* P-doped TiSi(111)/Si(001) interface (P on Si site), areal density 1.12 × 10¹⁴ cm⁻²: HSE06 (remark: the reference site may not be converged; an idealized interface; the same calculation in r2SCAN failed its lab check) segregation energy relative to bulk silicon -1.27 eV, interfacial segregation energy relative to bulk TiSi -0.36 eV, energy to move the dopant from the silicon interior to the TiSi interior -0.91 eV
* Si substituting for In at the Au(001)/InP(001) interface, areal density 1.43 × 10¹⁴ cm⁻²: HSE06 (remark: a nearly equal site gives another shift; the reference site may not be converged; an idealized interface; the same calculation in r2SCAN failed its lab check on Si and Ge) interfacial segregation energy relative to bulk InP -0.71 eV
* substitutional Pt on the Ti site at the C54-TiSi2(010)/Si(001) interface, areal density 1.35 × 10¹⁴ cm⁻²: r2SCAN (remark: another sort of site lies lower; the contact is strongly strained; an idealized interface; this method failed its lab check) impurity segregation energy at the interface with respect to bulk TiSi2 (C54) -0.97 eV
* Pt_Ti at the TiSi(101)/Si(001) interface, areal density 1.69 × 10¹⁴ cm⁻²: HSE06 (remark: another sort of site lies lower; a lone dopant may differ; an idealized interface; the same calculation in r2SCAN failed its lab check) interfacial segregation energy relative to bulk TiSi -0.04 eV, ΔΦ_Bn (doped − undoped) 0.00 eV
* Al in place of Si at the interface of TiSi(111) on Si(001), 1.12×10¹⁴ per cm²: r2SCAN (remark: the reference site may not be converged; an idealized interface; this method failed its lab check) segregation energy relative to bulk silicon -1.20 eV, interfacial segregation energy relative to bulk TiSi -1.06 eV, energy to move the dopant from the silicon interior to the TiSi interior -0.14 eV
* substitutional Be impurity (Ge or Si site) at the Si0.5Ge0.5-on-Si(001) interface, areal density 0.84 × 10¹⁴ cm⁻²: r2SCAN (remark: the alloy is an ordered stand-in) segregation energy relative to bulk silicon -0.56 eV, interfacial segregation energy relative to bulk Si0.5Ge0.5 0.12 eV
* N replacing As at the interface between In0.5Al0.5As and the In0.5Ga0.5As(001) substrate, areal density 1.44 × 10¹⁴ cm⁻²: r2SCAN interfacial segregation energy relative to bulk In0.5Ga0.5As -0.67 eV, interfacial segregation energy relative to bulk In0.5Al0.5As -0.02 eV, site-energy difference ΔE (In0.5Al0.5As interior − In0.5Ga0.5As interior) -0.65 eV, band offset shift (In0.5Al0.5As − In0.5Ga0.5As) 0.02 eV
* B on the shared Ge/Si sublattice at the interface of PtSi(110) with Si0.5Ge0.5(111), areal density 1.25 × 10¹⁴ cm⁻²: r2SCAN (remark: an idealized interface; this method failed its lab check) interfacial segregation energy relative to bulk Si0.5Ge0.5 -0.54 eV, interfacial segregation energy relative to bulk PtSi -0.92 eV, site-energy difference ΔE (PtSi interior − Si0.5Ge0.5 interior) 0.38 eV
* In in place of Si at the interface of C49-TiSi2(131) on Si(111), 1.3×10¹⁴ per cm²: r2SCAN (remark: a nearly equal site gives another shift; an idealized interface; this method failed its lab check) segregation energy relative to bulk silicon -1.19 eV, segregation energy E_seg referenced to C49-TiSi2 bulk (negative = favors interface) -1.01 eV, impurity energy difference between bulk C49-TiSi2 and bulk Si, E(C49-TiSi2) − E(Si) -0.18 eV, ΔΦ_Bn (doped − undoped) -0.25 eV
* Mn in place of Al or Ga at the interface of AlN on GaN(0001), 2.85×10¹⁴ per cm²: r2SCAN (remark: a nearly equal site gives another shift) interfacial segregation energy relative to bulk GaN -0.03 eV, interfacial segregation energy relative to bulk AlN 0.03 eV, site-energy difference ΔE (AlN interior − GaN interior) -0.06 eV, band offset shift (AlN − GaN) -0.17 eV
* H_i at the In0.5Al0.5P/In0.5Ga0.5P(001) heterointerface, areal density 1.55 × 10¹⁴ cm⁻²: HSE06 interfacial segregation energy relative to bulk In0.5Ga0.5P 0.05 eV, interfacial segregation energy relative to bulk In0.5Al0.5P -0.03 eV, site-energy difference ΔE (In0.5Al0.5P interior − In0.5Ga0.5P interior) 0.08 eV, band offset shift (In0.5Al0.5P − In0.5Ga0.5P) -0.02 eV
* CoSi2(001)/Si(001) interface, sevenfold-coordinated structure, with La substituted for Co, areal density 1.69 × 10¹⁴ cm⁻²: r2SCAN (remark: another sort of site lies lower; the contact is strongly strained; an idealized interface; this method failed its lab check) interfacial segregation energy relative to bulk CoSi2 -5.19 eV
* Si substituting for Ga at the Al(001)/GaAs(001) interface, As-terminated, areal density 1.56 × 10¹⁴ cm⁻²: r2SCAN (remark: the reference site may not be converged; an idealized interface; this method failed its lab check on Si and Ge) interfacial segregation energy relative to bulk GaAs -0.74 eV
* hydrogen interstitial at the TiSi(101)/Si(001) interface, areal density 0.84 × 10¹⁴ cm⁻²: r2SCAN (remark: an idealized interface; this method failed its lab check) segregation energy relative to bulk silicon -1.47 eV, interfacial segregation energy relative to bulk TiSi 0.00 eV, ΔΦ_Bn (doped − undoped) -0.02 eV
* Al in place of Si at the interface of NiSi2(001) on Si(001), 1.69×10¹⁴ per cm²: HSE06 (remark: the reference site may not be converged; an idealized interface; the same calculation in r2SCAN failed its lab check) segregation energy relative to bulk silicon -1.92 eV, interfacial segregation energy relative to bulk NiSi2 0.18 eV, energy to move the dopant from the silicon interior to the NiSi2 interior -2.11 eV
* N on the shared Ge/Si sublattice at the interface of NiSi0.5Ge0.5(010) with Si0.5Ge0.5(001), areal density 1.62 × 10¹⁴ cm⁻²: HSE06 (remark: another sort of site lies lower; a lone dopant may differ; an idealized interface; the same calculation in r2SCAN failed its lab check) interfacial segregation energy relative to bulk Si0.5Ge0.5 -1.81 eV, interfacial segregation energy relative to bulk NiSi0.5Ge0.5 -3.03 eV, site-energy difference ΔE (NiSi0.5Ge0.5 interior − Si0.5Ge0.5 interior) 1.22 eV, ΔΦ_Bn (doped − undoped) -0.03 eV